Crystal  Symmetry  System  Functional  DOS within ~0.2 eV of EF [states/eV per atom]  Spin polarisation of the electronic states near the Fermi level [%]  Largest on-site spin moment [μ_B]  Strain energy Es [meV/atom]  Half-trace of the in-plane stress tensor (compression negative) [GPa]
NaRuBiSbO6  R3  +2.4% biaxial strain in the (0001) plane  PBEsol  0.444  -96.72  0.800  10.22  5.277